[LDA] Ta2W2S7Se in P3m1: electronic density of states near the Fermi level (within about 0.4 eV) = 0.341 states/eV per atom
[r²SCAN] MgSn3O4 in Cmcm: electronic density of states near the Fermi level (within about 0.4 eV) = 0.153 states/eV per atom